Computed values

1. CF5NS2 in P-1: HSE06+D3 theoretical density 2.199 g cm⁻³, average nearest-neighbor distance ⟨d_NN⟩ 1.492 Å
2. BaNiTe2O8 in R-3: r2SCAN theoretical density 5.506 g cm⁻³, average nearest-neighbor distance ⟨d_NN⟩ 1.947 Å, lattice parameter along the a axis 5.168 Å
3. Ir3NiGa2 in P-3m1: r2SCAN theoretical density 16.02 g cm⁻³, average nearest-neighbor distance ⟨d_NN⟩ 2.558 Å, lattice parameter along the a axis 4.231 Å, c-axis length 5.177 Å, avg. NN distance at the Ir site (14 neighbors) 2.763 Å
4. Ti4AuZn3 in P4/mmm: r2SCAN theoretical density 7.778 g cm⁻³, average nearest-neighbor distance ⟨d_NN⟩ 2.754 Å, lattice parameter along the a axis 2.877 Å, c-axis length 15.08 Å, avg. NN distance at the Zn site (12 neighbors) 2.789 Å
5. RuNi3Ge2Si2 in Amm2: r2SCAN theoretical density 7.897 g cm⁻³, average nearest-neighbor distance ⟨d_NN⟩ 2.364 Å, lattice parameter along the a axis 3.090 Å, b lattice parameter 6.706 Å, c-axis length 9.714 Å, avg. NN distance at the Ru site (6 neighbors) 2.470 Å
6. Co2PtCu8 in C2/m: r2SCAN theoretical density 10.41 g cm⁻³, average nearest-neighbor distance ⟨d_NN⟩ 2.486 Å, lattice parameter along the a axis 13.11 Å, b lattice parameter 3.708 Å, c-axis length 5.522 Å, interaxial angle β in the conventional cell 102.5 °
7. ZrNb3WN5 in Imm2: PBEsol theoretical density 9.702 g cm⁻³, average nearest-neighbor distance ⟨d_NN⟩ 2.161 Å, lattice parameter along the a axis 3.073 Å, b lattice parameter 4.345 Å, c-axis length 15.99 Å, avg. NN distance at the W site (6 neighbors) 2.180 Å
8. cubic K2ReCl6, uniaxial [001] strain of -1.5%: HSE06 (remark: not the ground state) theoretical density 3.190 g cm⁻³, average nearest-neighbor distance ⟨d_NN⟩ 2.613 Å, d_min(K–first shell) 3.520 Å, maximum first-shell bond length around potassium 3.553 Å, mean strain normal to the load axis 0.549 %; vs observed: unstrained K2ReCl6 (J1_1 type, Fm-3m): density = 3.32 g/cm³ (X-ray density)
9. Mn3Fe6Ni4Pt2 in P-1: PBEsol (remark: doubtful) theoretical density 11.21 g cm⁻³, average nearest-neighbor distance ⟨d_NN⟩ 2.453 Å, lattice parameter along the a axis 4.320 Å, b lattice parameter 4.325 Å, c-axis length 10.40 Å, avg. NN distance at the Pt site (12 neighbors) 2.542 Å
10. LaAu5 in F-43m: r2SCAN theoretical density 15.25 g cm⁻³, average nearest-neighbor distance ⟨d_NN⟩ 2.936 Å, lattice parameter along the a axis 7.881 Å, average distance from the Au site to its first coordination shell 2.993 Å
11. WMo4Ge3 in I4/mcm: r2SCAN theoretical density 10.78 g cm⁻³, average nearest-neighbor distance ⟨d_NN⟩ 2.559 Å, lattice parameter along the a axis 9.835 Å, c-axis length 5.002 Å, avg. NN distance at the Ge site (10 neighbors) 2.688 Å
12. CoIn2Si2 in C2/m: r2SCAN theoretical density 6.604 g cm⁻³, average nearest-neighbor distance ⟨d_NN⟩ 2.485 Å, lattice parameter along the a axis 10.10 Å, b lattice parameter 3.671 Å, c-axis length 9.723 Å, interaxial angle β in the conventional cell 105.9 °
13. Sn4CdSe2Te3 in R3m: HSE06 theoretical density 6.339 g cm⁻³, average nearest-neighbor distance ⟨d_NN⟩ 2.968 Å, lattice parameter along the a axis 4.355 Å, c-axis length 53.97 Å, avg. NN distance at the Sn site (6 neighbors) 3.123 Å
14. ordered Sc0.5Ga0.5N in R-3m: r2SCAN theoretical density 5.676 g cm⁻³, average nearest-neighbor distance ⟨d_NN⟩ 2.171 Å, lattice parameter along the a axis 3.118 Å, c-axis length 14.87 Å, avg. NN distance at the Ga site (6 neighbors) 2.155 Å
15. InBi2 in P6/mmm: PBEsol theoretical density 9.870 g cm⁻³, average nearest-neighbor distance ⟨d_NN⟩ 3.256 Å, lattice parameter along the a axis 5.605 Å, c-axis length 3.294 Å, avg. NN distance at the In site (14 neighbors) 3.583 Å
16. HfSb in P2_13: PBEsol theoretical density 11.59 g cm⁻³, average nearest-neighbor distance ⟨d_NN⟩ 2.894 Å, lattice parameter along the a axis 5.562 Å, avg. NN distance at the Hf site (13 neighbors) 3.183 Å; vs observed: a = 5.59 Å (FeSi type (B20))
17. MgZn4Se5 in I4/mmm: r2SCAN theoretical density 5.910 g cm⁻³, average nearest-neighbor distance ⟨d_NN⟩ 2.643 Å, lattice parameter along the a axis 3.782 Å, c-axis length 26.74 Å, avg. NN distance at the Mg site (6 neighbors) 2.694 Å
18. HgSn4S2Te3 in I4/mmm: r2SCAN theoretical density 6.373 g cm⁻³, average nearest-neighbor distance ⟨d_NN⟩ 2.865 Å, lattice parameter along the a axis 4.269 Å, c-axis length 32.08 Å, avg. NN distance at the Hg site (6 neighbors) 3.143 Å
19. Au2AsPSe8 in P-4: PBEsol theoretical density 6.575 g cm⁻³, average nearest-neighbor distance ⟨d_NN⟩ 2.384 Å, lattice parameter along the a axis 7.275 Å, c-axis length 5.399 Å, average distance from the Se site to its first coordination shell 2.362 Å
20. CoNi6AgAl8 in Cmmm: PBEsol theoretical density 6.270 g cm⁻³, average nearest-neighbor distance ⟨d_NN⟩ 2.484 Å, lattice parameter along the a axis 5.810 Å, b lattice parameter 23.38 Å, c-axis length 2.865 Å, avg. NN distance at the Co site (12 neighbors) 2.642 Å
21. Cd5Be3Se6Te2 in R3m: r2SCAN theoretical density 5.299 g cm⁻³, average nearest-neighbor distance ⟨d_NN⟩ 2.482 Å, lattice parameter along the a axis 4.137 Å, c-axis length 83.61 Å, avg. NN distance at the Be site (4 neighbors) 2.419 Å
22. HfTiCSi in R3m: r2SCAN theoretical density 7.729 g cm⁻³, average nearest-neighbor distance ⟨d_NN⟩ 2.316 Å, lattice parameter along the a axis 3.183 Å, c-axis length 19.57 Å, avg. NN distance at the Ti site (3 neighbors) 2.163 Å
23. BePb4S5 in R-3m: r2SCAN theoretical density 7.034 g cm⁻³, average nearest-neighbor distance ⟨d_NN⟩ 2.833 Å, lattice parameter along the a axis 4.006 Å, c-axis length 50.85 Å, avg. NN distance at the Be site (6 neighbors) 2.589 Å
24. Ru7Ni3 in C2/m: PBEsol theoretical density 11.69 g cm⁻³, average nearest-neighbor distance ⟨d_NN⟩ 2.572 Å, lattice parameter along the a axis 13.32 Å, b lattice parameter 3.688 Å, c-axis length 5.211 Å, interaxial angle β in the conventional cell 101.2 °
25. VMoS3Se in P3m1: rVV10 theoretical density 4.723 g cm⁻³, average nearest-neighbor distance ⟨d_NN⟩ 2.433 Å, lattice parameter along the a axis 3.252 Å, c-axis length 24.72 Å, avg. NN distance at the Mo site (6 neighbors) 2.495 Å
26. BaCaAl2Bi4 in Imma: PBEsol theoretical density 7.602 g cm⁻³, average nearest-neighbor distance ⟨d_NN⟩ 3.095 Å, lattice parameter along the a axis 6.634 Å, b lattice parameter 6.860 Å, c-axis length 20.49 Å, avg. NN distance at the Al site (12 neighbors) 3.302 Å
27. BiP in P21/m, at 0.5 GPa: PBEsol theoretical density 8.258 g cm⁻³, average nearest-neighbor distance ⟨d_NN⟩ 2.555 Å, shortest interatomic distance involving Bi 2.892 Å
28. Ga6AsP5 in R3: r2SCAN theoretical density 4.350 g cm⁻³, average nearest-neighbor distance ⟨d_NN⟩ 2.364 Å, lattice parameter along the a axis 6.694 Å, c-axis length 19.13 Å, avg. NN distance at the P site (4 neighbors) 2.364 Å
29. In4P2BiSb in Pm, 50% unlike-species pairs, Pm ordering: r2SCAN theoretical density 5.715 g cm⁻³, average nearest-neighbor distance ⟨d_NN⟩ 2.667 Å, lattice parameter along the a axis 7.717 Å, b lattice parameter 8.843 Å, c-axis length 10.88 Å, interaxial angle β in the conventional cell 90.45 °
30. Nb2SnVS8 in Pmm2: r²SCAN+D3(BJ) theoretical density 4.208 g cm⁻³, average nearest-neighbor distance ⟨d_NN⟩ 2.463 Å, lattice parameter along the a axis 3.378 Å, b lattice parameter 12.17 Å, c-axis length 5.875 Å, avg. NN distance at the Sn site (6 neighbors) 2.575 Å
31. KSnBi in P6_3mc: r2SCAN theoretical density 5.233 g cm⁻³, average nearest-neighbor distance ⟨d_NN⟩ 3.210 Å, lattice parameter along the a axis 4.537 Å, c-axis length 13.06 Å, avg. NN distance at the Bi site (3 neighbors) 3.000 Å
32. Ta3Sn in Pm-3n, +1% biaxial strain in the (110) plane: r2SCAN theoretical density 14.67 g cm⁻³, average nearest-neighbor distance ⟨d_NN⟩ 2.724 Å, d_min(Sn–first shell) 2.961 Å, maximum first-shell bond length around tin 2.981 Å, lattice strain Δd/d_0 of the (110) planes -1.303 %